First-principles data

Within r²SCAN+rVV10, polar Pca2₁ HfO<sub>2</sub> containing La on 12.5% of cation sites together with compensating O-site vacancies on 3.12% of O sites (clamped to the polar phase's (001) plane at -2% biaxial strain, in its own lowest orientation, one quasi-random Hf28La4O62 cell) is found to have an effective coordination of La atoms of 7.0, a mean bond length of lanthanum atoms of 2.419 angstrom, an effective coordination of Hf atoms of 6.4, a mean bond length of hafnium atoms of 2.118 angstrom, an effective coordination of O atoms of 3.2 and a mean bond length of oxygen atoms of 2.131 angstrom.

Within r²SCAN+rVV10, monoclinic Hf<sub>0.5</sub>Zr<sub>0.5</sub>O<sub>2</sub> (P21/c) alloyed with La and W at 6.25% and 3.12% of the metal sites, respectively (stress-free, one quasi-random Zr15Hf14La2WO64 cell) is found to have an effective coordination of La atoms of 6.7, a mean bond length of lanthanum atoms of 2.354 angstrom, an effective coordination of Hf atoms of 6.6, a mean bond length of hafnium atoms of 2.129 angstrom, an effective coordination of Zr atoms of 6.7 and a mean bond length of zirconium atoms of 2.144 angstrom.

polar orthorhombic (Pca21) ZrO2 with La on 6.25% of the cation sites and Nb on 6.25% of the cation sites (clamped to the polar phase's (001) plane at 0% biaxial strain, in its own lowest orientation, one quasi-random Zr28La2Nb2O64 cell) was studied in r²SCAN+rVV10, where its effective coordination of La atoms equals 6.9, its mean bond length of lanthanum atoms equals 2.377 angstrom, its effective coordination of Zr atoms equals 6.7, its mean bond length of zirconium atoms equals 2.147 angstrom, its effective coordination of Nb atoms equals 6.3 and its mean bond length of niobium atoms equals 2.039 angstrom.

tetragonal (P42/nmc) ZrO<sub>2</sub>:La,Cl with La at a cation-site fraction of 6.25% and Cl at an anion-site fraction of 3.12% (stress-free, one quasi-random Zr30La2O62Cl2 cell) was studied in r²SCAN+rVV10 (remark: the tetragonal cell is distorted, and is tetragonal only on average), where its effective coordination of La atoms equals 7.3, its mean bond length of lanthanum atoms equals 2.432 angstrom, its effective coordination of Zr atoms equals 6.5, its mean bond length of zirconium atoms equals 2.150 angstrom, its effective coordination of Cl atoms equals 3.5 and its mean bond length of chlorine atoms equals 2.621 angstrom.